1. As2Se3 (space group C2/m), interstitial Co: hybrid DFT (HSE06) nearest-neighbour distance d_NN of Co (neighbour: Se), charge +2 2.48 Å, nearest-neighbour distance d_NN of Co (neighbour: As), charge +1 2.39 Å, nearest-neighbour distance d_NN of Co (neighbour: Se), charge 0 2.42 Å, nearest-neighbour distance d_NN of Co (neighbour: As), charge -1 2.38 Å